Simulation summary

Within r2SCAN meta-GGA, v_Cd^{0} in CdZnSeTe (R3m, No. 160) (28-atom cell) (remark: doubtful: the moment doesn't fit the electron count, so bands are partly filled on this k-mesh) is found to have a total spin magnetic moment of the cell of 0.593 μB and a maximum spin magnetic moment on a single atom of 0.103 μB. Mn3Ga (0001) (P63/mmc, No. 194) (8.1 Å film) was studied in DFT-LDA, where its magnetic moment per atom equals 0.2 μB per atom.